Calculated properties

formula, symmetry, method, remark, formation energy per atom [eV atom⁻¹]
orthorhombic MgSnPSb, "I2_12_12_1, #24", TPSS, doubtful: it includes the strain energy of another functional's geometry, -0.22
rhombohedral CaCd2ZnTe4, "R3m, #160", GGA-PBEsol, -, -0.58
V5Pb, Cmmm, LDA, doubtful: it includes the strain energy of another functional's geometry, 0.15
LaBrI2, Cmcm, optB88-vdW, -, -2.15
CsRb2TeF, P4/mmm, r²SCAN, -, -1.91
Cd6S3Se2Te, P3m1, HSE, -, -0.70
rhombohedral BaSn2N2, "R-3m, #166", SevenNet-l3i5+D3(BJ) (machine-learned potential), -, -0.29
orthorhombic LaLuAg2Cu2Zn6, "Imm2, #44", r²SCAN, -, -0.26